Crystal	Symmetry	Case	Method	Remark	Result
cubic manganese iron silicide (MnFe2Si)	Fm-3m	-	DFT-PBEsol	doubtful: the average over energy may be far from the value at the Fermi level itself, and can even change the other way	DOS within ~0.2 eV of E_F 1.005 states/eV per atom
MoSi2-type Ti2Zn	I4/mmm	-	RPBE	-	DOS within ~0.2 eV of E_F 0.977 states/eV per atom; mean Fermi velocity ⟨v_F⟩ 2.739 10⁵ m/s
In3AsSb2	P-3m1	(11-20) surface, 8.2 Å film	DFT-PBEsol	doubtful	DOS within ~0.2 eV of E_F 0.393 states/eV per atom
orthorhombic AsNbPTa(100)	Imm2	film thickness 11.8 Å	DFT-PBEsol	-	DOS within ~0.2 eV of E_F 0.454 states/eV per atom
Hg3In	Pmmn	-	DFT-PBEsol	doubtful	DOS within ~0.2 eV of E_F 0.366 states/eV per atom
cubic GeNiSi(110)	F-43m	film thickness 7.9 Å	AM05	-	DOS within ~0.2 eV of E_F 0.294 states/eV per atom
rhombohedral platinum telluride (PtTe)	R-3m	2D sheet, 3-layer slab	DFT-r2SCAN	-	DOS within ~0.2 eV of E_F 0.458 states/eV per atom
orthorhombic platinum palladium germanide (PtPdGe2)	Pmc21	(010) facet, film thickness 12.3 Å	DFT-r2SCAN	-	DOS within ~0.2 eV of E_F 0.449 states/eV per atom
HfOs	Pm-3m	(110) surface, 6.8 Å film	PW91	-	DOS within ~0.2 eV of E_F 0.849 states/eV per atom
Ti3Pb intermetallic	-	film, in (0001) orientation,, thickness t ≈ 10 Å	DFT-r2SCAN	doubtful: a missing or small moment may come from starting with too little spin, or none	DOS within ~0.2 eV of E_F 1.428 states/eV per atom
tetragonal AgCuIn4 intermetallic	I422	-	DFT-PBEsol	-	DOS within ~0.2 eV of E_F 0.383 states/eV per atom
B1 yttrium antimonide(110)	-	film thickness 6.5 Å	rev-vdW-DF2	-	DOS within ~0.2 eV of E_F 0.435 states/eV per atom
rhombohedral AsHg2I(11-20)	R3m	film thickness 8.9 Å	AM05	doubtful	DOS within ~0.2 eV of E_F 0.456 states/eV per atom
trigonal FeMo2 intermetallic	P-3m1	(11-20) facet, film thickness 8.7 Å	PW91	-	DOS within ~0.2 eV of E_F 0.897 states/eV per atom; spin polarisation in the vicinity of the Fermi level -2.13 %; largest single-site spin moment (m_max) 2.645 Bohr magnetons
Al2Ru	Fm-3m	(110) surface, 10.2 Å film	DFT (LDA)	-	DOS within ~0.2 eV of E_F 0.450 states/eV per atom
trigonal IrPd3 intermetallic	P-3m1	-	rVV10	-	DOS within ~0.2 eV of E_F 1.632 states/eV per atom; mean Fermi velocity ⟨v_F⟩ 2.524 10⁵ m/s
rutile VO2	P42/mnm	(100) surface, 6.9 Å film	DFT-PBEsol	-	DOS within ~0.2 eV of E_F 0.412 states/eV per atom; spin polarisation in the vicinity of the Fermi level 93.32 %; largest single-site spin moment (m_max) 1.425 Bohr magnetons
ZrMoIr2Si2	Pmn21	(100) surface, 7.6 Å film	DFT (LDA)	-	DOS within ~0.2 eV of E_F 0.745 states/eV per atom
trigonal titanium molybdenum nitride (TiMoN2)	P-3m1	(10-10) facet, film thickness 9.9 Å	DFT-PBE	-	DOS within ~0.2 eV of E_F 0.444 states/eV per atom
FeB-type hafnium monosilicide(100)	-	film thickness 13.8 Å	DFT-r2SCAN	-	DOS within ~0.2 eV of E_F 0.416 states/eV per atom
Al (aluminum)	-	film, in (0001) orientation,, thickness ~12 Å, Cu replacing the outermost Al atoms	DFT-PBEsol	doubtful	DOS within ~0.2 eV of E_F 0.332 states/eV per atom
η-AuSn4(001)	Ccce	film thickness 6.6 Å	DFT-r2SCAN	-	DOS within ~0.2 eV of E_F 0.376 states/eV per atom
hexagonal TiCu intermetallic	P-6m2	(11-20) facet, film thickness 5.4 Å	DFT-PBE	-	DOS within ~0.2 eV of E_F 1.350 states/eV per atom
orthorhombic Al2Cu intermetallic	Immm	-	PW91	-	DOS within ~0.2 eV of E_F 0.339 states/eV per atom; mean Fermi velocity ⟨v_F⟩ 10.88 10⁵ m/s